Relaxed structures from a DFT study of Ru(C2H5)Cp(CO)2 adsorbed on Ru(10-15) precovered with 8.9 CO per nm²

They can include metastable forms and reference structures, such as a clean host or a free molecule. Learned potentials proposed many of the starting structures, and made any amorphous part.

A slab (C24H10O17Ru101), relaxed in rev-vdW-DF2 with the first 50 atoms held:
152
Lattice="14.2115 0 0 -6.4626 11.9131 0 0 0 27.5" pbc="T T F"
Ru 7.378 0.919 6
Ru 6.086 3.301 6
Ru 4.793 5.684 6
Ru 3.501 8.067 6
Ru 2.208 10.449 6
Ru 0.273 0.148 6.134
Ru -1.02 2.53 6.134
Ru -2.312 4.913 6.134
Ru -3.605 7.296 6.134
Ru -4.897 9.678 6.134
Ru 4.793 1.058 6.803
Ru 3.501 3.441 6.803
Ru 2.208 5.824 6.803
Ru 0.916 8.206 6.803
Ru -0.377 10.589 6.803
Ru 11.899 0.287 6.937
Ru 10.607 2.67 6.937
Ru 9.314 5.053 6.937
Ru 8.022 7.435 6.937
Ru 6.729 9.818 6.937
Ru 2.208 1.198 7.607
Ru 0.916 3.581 7.607
Ru -0.377 5.963 7.607
Ru -1.669 8.346 7.607
Ru -2.962 10.729 7.607
Ru 9.314 0.427 7.741
Ru 8.022 2.81 7.741
Ru 6.729 5.192 7.741
Ru 5.437 7.575 7.741
Ru 4.144 9.957 7.741
Ru -0.377 1.338 8.41
Ru -1.669 3.72 8.41
Ru -2.962 6.103 8.41
Ru -4.254 8.485 8.41
Ru -5.547 10.868 8.41
Ru 6.729 0.567 8.544
Ru 5.437 2.949 8.544
Ru 4.144 5.332 8.544
Ru 2.852 7.714 8.544
Ru 1.559 10.097 8.544
Ru 11.25 1.477 9.214
Ru 9.957 3.86 9.214
Ru 8.665 6.242 9.214
Ru 7.372 8.625 9.214
Ru 6.08 11.008 9.214
Ru 4.144 0.706 9.348
Ru 2.852 3.089 9.348
Ru 1.559 5.471 9.348
Ru 0.267 7.854 9.348
Ru -1.026 10.237 9.348
Ru 8.663 1.61 10
Ru 7.358 3.985 9.989
Ru 6.061 6.385 9.997
Ru 4.784 8.772 9.993
Ru 3.514 11.143 10.008
Ru 0.275 3.219 10.131
Ru -1.025 5.606 10.116
Ru -2.319 8.007 10.135
Ru 1.565 0.834 10.154
Ru -3.616 10.397 10.158
Ru 6.066 1.742 10.829
Ru 4.779 4.139 10.834
Ru 3.486 6.51 10.785
Ru 2.168 8.901 10.781
Ru 0.921 11.289 10.789
Ru 13.175 0.994 10.946
Ru 11.864 3.385 10.937
Ru 10.584 5.772 10.907
Ru 9.309 8.136 10.929
Ru 8 10.499 10.913
Ru 3.478 1.88 11.623
Ru 8.01 5.882 11.648
Ru 0.865 6.667 11.577
Ru -1.692 11.407 11.627
Ru 10.552 1.103 11.719
Ru 9.302 3.502 11.653
Ru 2.167 4.271 11.655
Ru 6.728 8.29 11.679
Ru -0.401 9.016 11.663
Ru 5.389 10.635 11.78
Ru 0.9 2.011 12.336
Ru -0.462 4.374 12.342
Ru -1.725 6.767 12.423
Ru -3.067 9.15 12.39
Ru 7.988 1.266 12.471
Ru 6.728 3.624 12.524
Ru 5.462 6.04 12.508
Ru 4.124 8.416 12.517
Ru 2.846 10.761 12.463
Ru -4.26 11.591 12.544
Ru 12.476 2.178 13.134
Ru 7.353 11.731 13.144
Ru 11.178 4.55 13.194
Ru 8.594 9.308 13.159
Ru 9.793 6.861 13.259
C 7.666 7.291 13.329
Ru 5.495 1.449 13.373
Ru 4.24 3.833 13.381
C 9.038 4.738 13.373
Ru 2.888 6.185 13.397
Ru 1.609 8.594 13.367
Ru 0.399 10.981 13.406
C 1.354 4.978 13.498
C -1.307 9.981 13.459
C 10.556 1.772 13.697
C 5.564 11.197 13.829
O 6.82 6.79 14.131
O 8.165 4.285 14.15
C 2.956 0.179 14.316
O 0.449 4.631 14.268
C -1.355 6.93 14.282
O -2.133 9.603 14.304
C 4.604 8.448 14.361
O 9.753 1.706 14.576
O 4.025 0.592 14.732
C 5.552 3.038 14.734
C -0.107 1.002 14.792
C 4.128 5.393 14.801
C 1.622 10.026 14.816
O 4.87 11.17 14.79
C 6.725 0.424 14.865
H 2.687 2.778 14.864
C 2.008 7.241 14.899
C 11.561 4.234 15.033
C 9.913 6.747 15.144
O -0.801 1.922 15.19
H 8.06 8.463 15.334
Ru -5.201 11.603 15.329
O -1.159 7.031 15.416
O 4.889 8.466 15.478
H 1.217 3.281 15.741
O 5.947 3.224 15.823
C 2.188 2.796 15.863
O 4.497 5.58 15.899
C 8.393 9.355 15.864
O 2.045 10.198 15.899
O 6.944 0.668 15.986
O 1.733 7.156 16.035
H -3.583 9.11 16.085
O 11.757 4.074 16.158
O 9.9 6.587 16.288
H 6.418 10.319 16.334
C -4.498 9.621 16.363
C 2.071 1.43 16.481
H 2.806 3.437 16.515
C 7.493 10.275 16.489
H 3.054 1.062 16.791
C -4.587 10.689 17.283
H 1.416 1.505 17.357
C -5.969 11.103 17.359
H -3.76 11.101 17.852
H -6.38 11.871 18.008

A slab (C24H10O17Ru101), relaxed in rev-vdW-DF2 with the first 50 atoms held:
152
Lattice="14.2115 0 0 -6.4626 11.9131 0 0 0 27.5" pbc="T T F"
Ru 7.378 0.919 6
Ru 6.086 3.301 6
Ru 4.793 5.684 6
Ru 3.501 8.067 6
Ru 2.208 10.449 6
Ru 0.273 0.148 6.134
Ru -1.02 2.53 6.134
Ru -2.312 4.913 6.134
Ru -3.605 7.296 6.134
Ru -4.897 9.678 6.134
Ru 4.793 1.058 6.803
Ru 3.501 3.441 6.803
Ru 2.208 5.824 6.803
Ru 0.916 8.206 6.803
Ru -0.377 10.589 6.803
Ru 11.899 0.287 6.937
Ru 10.607 2.67 6.937
Ru 9.314 5.053 6.937
Ru 8.022 7.435 6.937
Ru 6.729 9.818 6.937
Ru 2.208 1.198 7.607
Ru 0.916 3.581 7.607
Ru -0.377 5.963 7.607
Ru -1.669 8.346 7.607
Ru -2.962 10.729 7.607
Ru 9.314 0.427 7.741
Ru 8.022 2.81 7.741
Ru 6.729 5.192 7.741
Ru 5.437 7.575 7.741
Ru 4.144 9.957 7.741
Ru -0.377 1.338 8.41
Ru -1.669 3.72 8.41
Ru -2.962 6.103 8.41
Ru -4.254 8.485 8.41
Ru -5.547 10.868 8.41
Ru 6.729 0.567 8.544
Ru 5.437 2.949 8.544
Ru 4.144 5.332 8.544
Ru 2.852 7.714 8.544
Ru 1.559 10.097 8.544
Ru 11.25 1.477 9.214
Ru 9.957 3.86 9.214
Ru 8.665 6.242 9.214
Ru 7.372 8.625 9.214
Ru 6.08 11.008 9.214
Ru 4.144 0.706 9.348
Ru 2.852 3.089 9.348
Ru 1.559 5.471 9.348
Ru 0.267 7.854 9.348
Ru -1.026 10.237 9.348
Ru 8.652 1.607 9.991
Ru 7.355 3.982 9.983
Ru 6.064 6.37 9.991
Ru 4.769 8.766 9.987
Ru 3.464 11.149 9.972
Ru 0.279 3.217 10.127
Ru -1.017 5.609 10.121
Ru -2.313 7.999 10.136
Ru 1.57 0.836 10.162
Ru -3.615 10.395 10.168
Ru 6.038 1.749 10.797
Ru 4.777 4.146 10.842
Ru 3.495 6.52 10.806
Ru 2.19 8.901 10.838
Ru 0.908 11.279 10.78
Ru 11.868 3.371 10.944
Ru 10.586 5.764 10.907
Ru 9.306 8.146 10.945
Ru 8.003 10.524 10.93
Ru 13.186 0.977 10.954
Ru 3.482 1.88 11.641
Ru 9.303 3.491 11.649
Ru 8.021 5.88 11.643
Ru 0.872 6.673 11.601
Ru 6.728 8.268 11.65
Ru -1.703 11.412 11.605
Ru 10.587 1.174 11.692
Ru 2.16 4.269 11.663
Ru -0.403 9.021 11.678
Ru 5.433 10.652 11.688
Ru 0.892 2.004 12.34
Ru -0.456 4.354 12.338
Ru -1.72 6.749 12.421
Ru -3.033 9.137 12.385
Ru 7.989 1.291 12.517
Ru 6.732 3.623 12.543
Ru 5.456 6.05 12.505
Ru 4.17 8.426 12.486
Ru 2.884 10.817 12.623
Ru -4.3 11.578 12.559
Ru 12.565 2.213 13.17
Ru 11.152 4.505 13.192
Ru 8.497 9.277 13.198
C 4.553 11.793 13.209
Ru 5.467 1.448 13.3
Ru 9.814 6.864 13.257
Ru 7.293 11.666 13.258
Ru 4.242 3.851 13.393
C 9.045 4.731 13.368
Ru 2.914 6.216 13.408
C 7.708 7.211 13.357
Ru 1.656 8.645 13.366
C 6.368 9.617 13.352
Ru 0.303 10.996 13.422
C 1.396 4.977 13.512
C -1.262 9.87 13.531
O 8.148 4.328 14.148
O 6.82 6.756 14.129
O 11.718 0.264 14.207
O 5.52 9.165 14.168
C 3.01 0.149 14.286
C 8.611 1.496 14.309
O 0.494 4.603 14.269
C -1.304 6.807 14.278
O -2.135 9.486 14.323
C 2.587 10.087 14.53
O 4.089 0.574 14.672
C 0.099 1.091 14.733
C 5.553 3.018 14.686
C 4.206 5.449 14.781
H 2.777 2.781 14.88
C 11.353 3.804 14.947
C 2.205 7.312 14.909
O -0.568 2.046 15.112
C 10.054 6.725 15.131
C 0.144 11.352 15.275
Ru -5.136 11.618 15.33
O 8.992 1.61 15.391
O -1.049 6.862 15.403
H 8.19 8.434 15.363
O 2.956 10.274 15.632
O 5.976 3.047 15.785
H 1.381 3.325 15.842
C 2.334 2.793 15.906
O 4.625 5.637 15.862
C 8.452 9.361 15.872
O 1.94 7.396 16.048
O 11.368 3.531 16.073
H 6.425 10.298 16.135
O 10.122 6.577 16.276
H -3.551 9.157 16.289
C 7.483 10.286 16.39
O 0.006 11.501 16.412
C 2.194 1.412 16.492
H 3.016 3.385 16.541
C -4.493 9.664 16.474
H 3.175 1.013 16.772
C 8.141 11.149 17.299
H 1.56 1.478 17.385
C -4.683 10.751 17.355
H 14.132 0.021 17.884
H -3.916 11.19 17.985

A slab (C24H10O17Ru101), relaxed in rev-vdW-DF2 with the first 50 atoms held:
152
Lattice="14.2115 0 0 -6.4626 11.9131 0 0 0 27.5" pbc="T T F"
Ru 7.378 0.919 6
Ru 6.086 3.301 6
Ru 4.793 5.684 6
Ru 3.501 8.067 6
Ru 2.208 10.449 6
Ru 0.273 0.148 6.134
Ru -1.02 2.53 6.134
Ru -2.312 4.913 6.134
Ru -3.605 7.296 6.134
Ru -4.897 9.678 6.134
Ru 4.793 1.058 6.803
Ru 3.501 3.441 6.803
Ru 2.208 5.824 6.803
Ru 0.916 8.206 6.803
Ru -0.377 10.589 6.803
Ru 11.899 0.287 6.937
Ru 10.607 2.67 6.937
Ru 9.314 5.053 6.937
Ru 8.022 7.435 6.937
Ru 6.729 9.818 6.937
Ru 2.208 1.198 7.607
Ru 0.916 3.581 7.607
Ru -0.377 5.963 7.607
Ru -1.669 8.346 7.607
Ru -2.962 10.729 7.607
Ru 9.314 0.427 7.741
Ru 8.022 2.81 7.741
Ru 6.729 5.192 7.741
Ru 5.437 7.575 7.741
Ru 4.144 9.957 7.741
Ru -0.377 1.338 8.41
Ru -1.669 3.72 8.41
Ru -2.962 6.103 8.41
Ru -4.254 8.485 8.41
Ru -5.547 10.868 8.41
Ru 6.729 0.567 8.544
Ru 5.437 2.949 8.544
Ru 4.144 5.332 8.544
Ru 2.852 7.714 8.544
Ru 1.559 10.097 8.544
Ru 11.25 1.477 9.214
Ru 9.957 3.86 9.214
Ru 8.665 6.242 9.214
Ru 7.372 8.625 9.214
Ru 6.08 11.008 9.214
Ru 4.144 0.706 9.348
Ru 2.852 3.089 9.348
Ru 1.559 5.471 9.348
Ru 0.267 7.854 9.348
Ru -1.026 10.237 9.348
Ru 8.681 1.618 10.018
Ru 7.372 4.002 10.004
Ru 6.083 6.378 9.986
Ru 4.77 8.762 9.992
Ru 3.494 11.167 9.993
Ru 1.576 0.834 10.148
Ru 0.281 3.226 10.129
Ru -1.021 5.607 10.122
Ru -2.317 7.994 10.116
Ru -3.609 10.402 10.143
Ru 6.066 1.745 10.821
Ru 4.769 4.122 10.79
Ru 3.492 6.529 10.799
Ru 2.195 8.896 10.807
Ru 0.896 11.287 10.776
Ru 13.184 0.982 10.944
Ru 11.868 3.366 10.948
Ru 10.573 5.748 10.904
Ru 9.279 8.148 10.922
Ru 8.019 10.509 10.888
Ru 3.478 1.886 11.636
Ru 2.179 4.278 11.65
Ru -0.391 9.027 11.643
Ru 9.242 3.495 11.741
Ru 8.011 5.903 11.671
Ru 0.903 6.679 11.656
Ru 6.746 8.271 11.66
Ru 5.426 10.672 11.675
Ru -1.688 11.406 11.663
Ru 10.559 1.116 11.786
Ru 0.917 2.007 12.327
Ru -0.441 4.354 12.343
Ru -1.785 6.755 12.342
Ru -3.064 9.139 12.348
Ru 7.973 1.274 12.471
Ru 6.684 3.614 12.483
Ru 5.499 6.02 12.526
Ru 4.194 8.427 12.501
Ru 2.874 10.791 12.507
Ru -4.312 11.597 12.555
Ru 12.554 2.166 13.119
Ru 9.937 6.955 13.134
Ru 11.203 4.565 13.175
Ru 8.568 9.32 13.165
Ru 7.298 11.674 13.171
C 6.389 9.656 13.296
Ru 5.499 1.451 13.387
Ru 4.23 3.807 13.378
Ru 2.973 6.218 13.435
C -0.024 7.575 13.448
Ru 1.666 8.579 13.437
C -1.422 10.167 13.438
Ru 0.361 10.994 13.409
C 1.378 5.059 13.455
C 9.274 4.129 13.743
C 10.763 1.602 13.843
O 5.572 9.124 14.117
O 0.495 4.7 14.248
C 6.319 6.335 14.207
C 2.91 0.189 14.329
O -0.869 7.157 14.251
O -2.191 9.629 14.252
C 3.372 10.797 14.353
O 8.555 4.061 14.682
C 6.898 0.492 14.816
O 3.965 0.607 14.765
C -0.206 0.911 14.821
C 5.503 3.016 14.765
O 10.172 1.579 14.862
C 3.814 5.179 14.937
C 2.88 7.736 14.875
H 2.54 2.741 14.994
C -2.335 4.435 14.963
C 10.092 6.725 15.01
C 0.785 9.661 14.962
H 8.322 8.326 15.061
O -0.876 1.846 15.225
O 6.756 6.502 15.264
Ru -5.265 11.521 15.302
O 3.686 10.809 15.463
C 8.515 9.249 15.644
H 0.998 3.154 15.79
O 7.248 0.781 15.895
O 5.891 3.197 15.858
C 1.98 2.705 15.953
O 3.277 7.957 15.957
H -3.473 9.161 16.043
O -1.96 4.388 16.05
O 3.966 5.196 16.099
O 0.538 9.552 16.101
H 6.425 9.98 16.05
O 10.134 6.578 16.158
C -4.447 9.574 16.284
C 7.486 10.023 16.286
C 1.901 1.321 16.53
H 2.529 3.351 16.656
H 2.891 0.984 16.855
C -4.703 10.549 17.27
C 8.097 10.841 17.266
H 1.216 1.331 17.388
H -3.96 10.992 17.926
H 7.579 11.532 17.925

A slab (C24H10O17Ru101), relaxed in rev-vdW-DF2 with the first 50 atoms held:
152
Lattice="14.2115 0 0 -6.4626 11.9131 0 0 0 27.5" pbc="T T F"
Ru 7.378 0.919 6
Ru 6.086 3.301 6
Ru 4.793 5.684 6
Ru 3.501 8.067 6
Ru 2.208 10.449 6
Ru 0.273 0.148 6.134
Ru -1.02 2.53 6.134
Ru -2.312 4.913 6.134
Ru -3.605 7.296 6.134
Ru -4.897 9.678 6.134
Ru 4.793 1.058 6.803
Ru 3.501 3.441 6.803
Ru 2.208 5.824 6.803
Ru 0.916 8.206 6.803
Ru -0.377 10.589 6.803
Ru 11.899 0.287 6.937
Ru 10.607 2.67 6.937
Ru 9.314 5.053 6.937
Ru 8.022 7.435 6.937
Ru 6.729 9.818 6.937
Ru 2.208 1.198 7.607
Ru 0.916 3.581 7.607
Ru -0.377 5.963 7.607
Ru -1.669 8.346 7.607
Ru -2.962 10.729 7.607
Ru 9.314 0.427 7.741
Ru 8.022 2.81 7.741
Ru 6.729 5.192 7.741
Ru 5.437 7.575 7.741
Ru 4.144 9.957 7.741
Ru -0.377 1.338 8.41
Ru -1.669 3.72 8.41
Ru -2.962 6.103 8.41
Ru -4.254 8.485 8.41
Ru -5.547 10.868 8.41
Ru 6.729 0.567 8.544
Ru 5.437 2.949 8.544
Ru 4.144 5.332 8.544
Ru 2.852 7.714 8.544
Ru 1.559 10.097 8.544
Ru 11.25 1.477 9.214
Ru 9.957 3.86 9.214
Ru 8.665 6.242 9.214
Ru 7.372 8.625 9.214
Ru 6.08 11.008 9.214
Ru 4.144 0.706 9.348
Ru 2.852 3.089 9.348
Ru 1.559 5.471 9.348
Ru 0.267 7.854 9.348
Ru -1.026 10.237 9.348
Ru 8.673 1.616 10.01
Ru 7.368 3.989 9.995
Ru 6.065 6.386 9.998
Ru 4.786 8.773 9.994
Ru 3.518 11.15 10.015
Ru 0.27 3.219 10.132
Ru -1.027 5.604 10.117
Ru -2.321 8.003 10.129
Ru 1.565 0.834 10.151
Ru -3.614 10.398 10.153
Ru 6.064 1.74 10.814
Ru 4.776 4.14 10.825
Ru 3.49 6.506 10.784
Ru 2.171 8.9 10.777
Ru 0.92 11.287 10.788
Ru 13.176 0.991 10.944
Ru 10.577 5.766 10.923
Ru 9.305 8.148 10.912
Ru 8.001 10.499 10.908
Ru 11.852 3.384 10.953
Ru 3.475 1.879 11.622
Ru 8.019 5.883 11.645
Ru 0.871 6.666 11.575
Ru -1.686 11.409 11.626
Ru 9.256 3.486 11.709
Ru 2.164 4.273 11.651
Ru 6.731 8.287 11.69
Ru -0.397 9.02 11.657
Ru 10.544 1.1 11.763
Ru 5.394 10.631 11.789
Ru 0.909 2.014 12.33
Ru -0.46 4.375 12.347
Ru -1.717 6.77 12.425
Ru -3.072 9.148 12.384
Ru 7.969 1.262 12.46
Ru 6.687 3.613 12.491
Ru 5.475 6.022 12.509
Ru 4.128 8.408 12.513
Ru 2.848 10.75 12.463
Ru -4.26 11.589 12.545
Ru 12.51 2.168 13.132
Ru 7.373 11.731 13.134
Ru 11.153 4.557 13.214
Ru 9.861 6.945 13.205
Ru 8.591 9.307 13.155
C 7.724 7.208 13.306
Ru 5.502 1.439 13.375
Ru 4.233 3.828 13.387
Ru 2.891 6.181 13.4
Ru 1.61 8.591 13.366
C -1.304 9.989 13.437
Ru 0.41 10.981 13.405
C 1.357 4.978 13.501
C 9.189 4.153 13.66
C 10.672 1.586 13.802
C 5.633 11.087 13.853
O 6.889 6.701 14.121
C 2.964 0.155 14.321
O 0.457 4.626 14.274
C -1.34 6.952 14.279
O -2.122 9.608 14.29
C 4.629 8.366 14.352
O 8.354 4.067 14.512
O 4.034 0.558 14.74
C 6.806 0.487 14.825
C -0.102 0.95 14.818
O 10.017 1.51 14.78
C 5.447 2.994 14.784
C 4.105 5.365 14.818
C 1.633 10.021 14.816
O 4.985 11.016 14.841
H 2.644 2.749 14.871
C 2.013 7.24 14.9
C 11.677 4.255 15.027
C 9.936 6.661 15.075
O -0.792 1.874 15.208
H 8.061 8.408 15.326
Ru -5.189 11.55 15.33
O -1.144 7.06 15.412
O 4.936 8.35 15.464
H 1.174 3.229 15.76
O 7.105 0.751 15.925
C 2.153 2.757 15.872
O 5.777 3.132 15.9
O 4.46 5.551 15.921
C 8.413 9.293 15.854
O 2.059 10.197 15.896
O 1.736 7.158 16.035
H -3.56 9.03 16.005
O 11.939 4.114 16.14
O 9.878 6.473 16.216
C -4.462 9.546 16.316
H 6.46 10.259 16.401
C 2.061 1.387 16.487
H 2.767 3.404 16.523
C 7.538 10.208 16.522
H 3.05 1.032 16.793
C -4.514 10.606 17.249
H 1.408 1.448 17.366
C -5.891 11.021 17.378
H -3.666 11.008 17.796
H -6.279 11.779 18.052

A slab (C24H10O17Ru101), relaxed in rev-vdW-DF2 with the first 50 atoms held:
152
Lattice="14.2115 0 0 -6.4626 11.9131 0 0 0 27.5" pbc="T T F"
Ru 7.378 0.919 6
Ru 6.086 3.301 6
Ru 4.793 5.684 6
Ru 3.501 8.067 6
Ru 2.208 10.449 6
Ru 0.273 0.148 6.134
Ru -1.02 2.53 6.134
Ru -2.312 4.913 6.134
Ru -3.605 7.296 6.134
Ru -4.897 9.678 6.134
Ru 4.793 1.058 6.803
Ru 3.501 3.441 6.803
Ru 2.208 5.824 6.803
Ru 0.916 8.206 6.803
Ru -0.377 10.589 6.803
Ru 11.899 0.287 6.937
Ru 10.607 2.67 6.937
Ru 9.314 5.053 6.937
Ru 8.022 7.435 6.937
Ru 6.729 9.818 6.937
Ru 2.208 1.198 7.607
Ru 0.916 3.581 7.607
Ru -0.377 5.963 7.607
Ru -1.669 8.346 7.607
Ru -2.962 10.729 7.607
Ru 9.314 0.427 7.741
Ru 8.022 2.81 7.741
Ru 6.729 5.192 7.741
Ru 5.437 7.575 7.741
Ru 4.144 9.957 7.741
Ru -0.377 1.338 8.41
Ru -1.669 3.72 8.41
Ru -2.962 6.103 8.41
Ru -4.254 8.485 8.41
Ru -5.547 10.868 8.41
Ru 6.729 0.567 8.544
Ru 5.437 2.949 8.544
Ru 4.144 5.332 8.544
Ru 2.852 7.714 8.544
Ru 1.559 10.097 8.544
Ru 11.25 1.477 9.214
Ru 9.957 3.86 9.214
Ru 8.665 6.242 9.214
Ru 7.372 8.625 9.214
Ru 6.08 11.008 9.214
Ru 4.144 0.706 9.348
Ru 2.852 3.089 9.348
Ru 1.559 5.471 9.348
Ru 0.267 7.854 9.348
Ru -1.026 10.237 9.348
Ru 8.676 1.624 10.026
Ru 7.384 4.016 10.033
Ru 6.07 6.374 10.012
Ru 4.778 8.765 9.999
Ru 3.487 11.155 10.012
Ru 1.557 0.851 10.12
Ru 0.262 3.219 10.148
Ru -1.037 5.605 10.136
Ru -2.313 7.989 10.135
Ru -3.611 10.366 10.127
Ru 4.765 4.141 10.75
Ru 6.067 1.747 10.788
Ru 3.483 6.523 10.783
Ru 2.198 8.896 10.81
Ru 0.899 11.288 10.769
Ru 13.188 0.972 10.919
Ru 10.575 5.749 10.946
Ru 9.277 8.132 10.932
Ru 8.014 10.514 10.899
Ru 11.879 3.356 10.952
Ru 3.469 1.874 11.623
Ru 2.151 4.258 11.585
Ru 0.868 6.636 11.613
Ru -1.72 11.427 11.579
Ru 6.709 8.275 11.68
Ru -0.418 9.02 11.663
Ru 5.422 10.651 11.685
Ru 10.56 1.091 11.796
Ru 9.272 3.501 11.791
Ru 7.936 5.892 11.777
Ru 0.914 2.018 12.336
Ru -1.671 6.76 12.324
Ru -0.352 4.429 12.388
Ru -3.028 9.119 12.367
Ru -4.312 11.555 12.442
Ru 7.974 1.284 12.504
Ru 6.661 3.619 12.519
Ru 5.342 5.983 12.475
Ru 4.139 8.405 12.51
Ru 2.81 10.781 12.481
Ru 12.59 2.18 13.137
Ru 11.337 4.659 13.245
Ru 9.923 6.899 13.16
Ru 8.594 9.297 13.206
Ru 7.32 11.694 13.198
Ru 4.132 3.764 13.315
Ru 5.432 1.452 13.362
Ru 2.808 6.178 13.352
Ru 1.631 8.592 13.372
C 6.423 9.652 13.388
Ru 0.313 10.973 13.363
C 8.471 3.116 13.645
C -1.137 9.639 13.577
C 10.972 1.149 13.842
C 8.03 6.374 13.794
O 5.554 9.189 14.17
O -2.02 9.254 14.341
C -3.899 11.857 14.276
C -1.361 3.9 14.371
C 1.797 10.213 14.643
C 5.219 2.907 14.826
O 8.604 3.226 14.819
C 3.051 4.769 14.787
C 10.616 5.573 14.824
O 7.382 6.292 14.78
C 6.127 0.217 14.906
O 10.555 0.8 14.889
C 2.551 7.484 14.882
C 13.668 0.221 15.042
C 8.926 9.099 15.067
O 2.792 0.107 15.396
O -0.823 3.958 15.429
O 2.277 10.495 15.684
O 5.535 3.115 15.938
O 2.699 4.492 15.871
O 10.441 5.782 15.96
O 2.725 7.616 16.035
O 6.064 0.204 16.078
O 13.589 0.444 16.173
O 9.092 8.993 16.204
H 8.856 0.774 16.756
H 11.101 2.229 17.146
H 4.438 11.507 17.258
C 8.94 1.656 17.383
C 10.132 2.41 17.604
H 4.457 9.9 17.989
C 7.889 2.23 18.147
H 6.858 1.889 18.166
C 4.448 10.982 18.223
C 9.808 3.474 18.507
H 2.298 11.039 18.585
H 5.395 11.217 18.73
C 8.424 3.364 18.842
H 10.495 4.235 18.867
C 3.242 11.302 19.08
H 7.873 4.024 19.507
Ru 9.504 1.505 19.594
H 3.289 10.774 20.042
C 11.109 1.368 20.561
C 8.459 0.988 21.067
O 12.108 1.308 21.14
O 7.79 0.689 21.961

A slab (C24H10O17Ru101), relaxed in rev-vdW-DF2 with the first 50 atoms held:
152
Lattice="14.2115 0 0 -6.4626 11.9131 0 0 0 27.5" pbc="T T F"
Ru 7.378 0.919 6
Ru 6.086 3.301 6
Ru 4.793 5.684 6
Ru 3.501 8.067 6
Ru 2.208 10.449 6
Ru 0.273 0.148 6.134
Ru -1.02 2.53 6.134
Ru -2.312 4.913 6.134
Ru -3.605 7.296 6.134
Ru -4.897 9.678 6.134
Ru 4.793 1.058 6.803
Ru 3.501 3.441 6.803
Ru 2.208 5.824 6.803
Ru 0.916 8.206 6.803
Ru -0.377 10.589 6.803
Ru 11.899 0.287 6.937
Ru 10.607 2.67 6.937
Ru 9.314 5.053 6.937
Ru 8.022 7.435 6.937
Ru 6.729 9.818 6.937
Ru 2.208 1.198 7.607
Ru 0.916 3.581 7.607
Ru -0.377 5.963 7.607
Ru -1.669 8.346 7.607
Ru -2.962 10.729 7.607
Ru 9.314 0.427 7.741
Ru 8.022 2.81 7.741
Ru 6.729 5.192 7.741
Ru 5.437 7.575 7.741
Ru 4.144 9.957 7.741
Ru -0.377 1.338 8.41
Ru -1.669 3.72 8.41
Ru -2.962 6.103 8.41
Ru -4.254 8.485 8.41
Ru -5.547 10.868 8.41
Ru 6.729 0.567 8.544
Ru 5.437 2.949 8.544
Ru 4.144 5.332 8.544
Ru 2.852 7.714 8.544
Ru 1.559 10.097 8.544
Ru 11.25 1.477 9.214
Ru 9.957 3.86 9.214
Ru 8.665 6.242 9.214
Ru 7.372 8.625 9.214
Ru 6.08 11.008 9.214
Ru 4.144 0.706 9.348
Ru 2.852 3.089 9.348
Ru 1.559 5.471 9.348
Ru 0.267 7.854 9.348
Ru -1.026 10.237 9.348
Ru 8.658 1.607 9.993
Ru 7.357 3.987 9.991
Ru 6.059 6.386 9.996
Ru 4.784 8.774 9.999
Ru 3.508 11.132 10.007
Ru 1.573 0.833 10.134
Ru 0.268 3.225 10.128
Ru -1.031 5.598 10.123
Ru -2.311 7.999 10.132
Ru -3.617 10.391 10.149
Ru 6.078 1.744 10.809
Ru 4.775 4.138 10.828
Ru 3.484 6.51 10.787
Ru 2.18 8.898 10.772
Ru 0.906 11.283 10.792
Ru 13.161 0.985 10.948
Ru 11.864 3.384 10.921
Ru 10.585 5.772 10.912
Ru 9.315 8.127 10.926
Ru 8.023 10.527 10.989
Ru 3.482 1.873 11.621
Ru 8.001 5.881 11.644
Ru 0.858 6.658 11.569
Ru -0.404 9.02 11.627
Ru -1.708 11.415 11.597
Ru 10.544 1.078 11.689
Ru 9.303 3.498 11.653
Ru 2.168 4.261 11.653
Ru 6.724 8.278 11.688
Ru 5.384 10.637 11.778
Ru 0.872 2.014 12.325
Ru -2.985 9.147 12.347
Ru -0.468 4.369 12.37
Ru -1.712 6.786 12.422
Ru 7.992 1.237 12.481
Ru 6.727 3.625 12.513
Ru 5.461 6.044 12.506
Ru 4.118 8.402 12.521
Ru 2.802 10.759 12.477
Ru -4.242 11.533 12.579
Ru 12.412 2.162 13.207
Ru 11.185 4.569 13.194
Ru 8.602 9.283 13.179
Ru 7.373 11.701 13.205
Ru 5.464 1.422 13.341
Ru 9.765 6.848 13.268
Ru 1.549 8.594 13.337
Ru 0.308 10.933 13.348
Ru 4.246 3.811 13.374
C 9.014 4.758 13.362
Ru 2.879 6.17 13.392
C 7.637 7.338 13.381
C 1.348 4.958 13.543
C 10.433 1.822 13.601
C 5.547 11.138 13.804
O 8.144 4.295 14.14
O 6.798 6.792 14.156
C -3.614 10.277 14.204
C 1.233 0.871 14.262
O 0.464 4.625 14.327
C -1.378 7.102 14.27
O 9.558 1.727 14.426
O 1.404 2.094 14.389
C 4.556 8.419 14.379
O -2.567 9.666 14.44
C 5.526 2.95 14.735
O 4.8 11.14 14.731
C 4.046 5.295 14.836
C 1.47 10.024 14.799
C 6.333 0.317 14.856
C 1.97 7.24 14.874
H 3.651 0.777 14.954
C 12.82 1.98 15.049
C 11.53 4.486 15.063
C 9.739 6.775 15.153
Ru -5.011 11.14 15.294
O -1.214 7.275 15.4
O 4.829 8.438 15.499
O 5.966 3.16 15.805
C 3.245 0.419 15.917
H 7.517 8.582 15.854
O 1.869 10.196 15.891
O 6.421 0.379 16.027
O 4.355 5.461 15.956
O 1.682 7.153 16.006
O 12.983 1.868 16.189
O 11.699 4.488 16.204
O 9.591 6.605 16.287
C 7.977 9.45 16.319
H 6.32 10.971 16.262
H -2.529 11.574 16.307
H 2.349 2.333 16.478
C 7.334 10.712 16.551
C 3.045 1.579 16.867
H -4.187 8.73 16.936
C -4.939 9.51 16.925
H 4.019 2.077 17.01
C -5.98 11.542 17.285
C -4.791 10.783 17.527
H 0.284 0.641 17.623
H 2.701 1.279 17.867
H -3.924 11.109 18.09
